Computed values

zinc-blende magnesium sulphide was studied in HSE06, where its computed VBM–CBM gap equals 4.53 eV.